First-principles data

When a Sn(Si)-Naᵢ pair in quartz (O₂Si) in P3₂21 (ground-state configuration in each charge state) is calculated with hybrid DFT (HSE06) (remark: the supercell may bias an open shell's anisotropy; depends on the cell's size; not checked against measurements), the formation energy change ΔE_form of the defect in charge state 0 for a -1.5% hydrostatic change in cell volume is 131 meV, the formation energy change ΔE_form of the defect in charge state 0 for a +1.5% hydrostatic change in cell volume is -124 meV, the formation enthalpy change of the defect in charge state 0 with -2% equibiaxial strain in the (001) plane is 294 meV, the formation enthalpy change of the defect in charge state 0 with +2% equibiaxial strain in the (001) plane is -261 meV, the formation enthalpy change of the defect in charge state 0 with uniaxial loading along [100] to -1% strain, preferred orientation is 38 meV and the formation enthalpy change of the defect in charge state 0 with uniaxial loading along [100] to +1% strain, preferred orientation is -111 meV.
We ran hybrid DFT (HSE06) on a La(Hf)-Ta(Hf) pair in monoclinic HfO₂ (charge -1, spin 1/2, about C1 symmetry, nucleus: Hf with 7 O at 2.06 to 2.26 Å, 3.41 Å from the atom with the most spin) and found that its atomic spin population (Voronoi partitioning) is 0.009 electrons and its d-orbital spin population in the atom's PAW sphere is 0.008 electrons.